First-principles data

At the RPBE//rev-vdW-DF2 level, cyclo[CH(SiI$_3$)CHCHCHCH]* → Cp(ads) + SiI$_3$* on the Ni/Si-terminated (111) surface of NiSi shows a forward barrier E$_a$,fwd, referenced to the adsorbed reactant of 0.70 eV and an E$_a$,app (from the gas-phase reactant) of 0.18 eV. According to RPBE//rev-vdW-DF2, CH$_3$CH(CH$_3$)OH* → CH$_3$C(CH$_3$)OH* + H* on Rh(111) precovered with 9.9 CO/nm² (supercell area of 1.01 nm²) (remark: the barrier may be too low, as DFT didn't follow the whole path; the reactant is unbound in this method, so this means little) has a forward barrier E$_a$,fwd, referenced to the adsorbed reactant of 1.00 eV.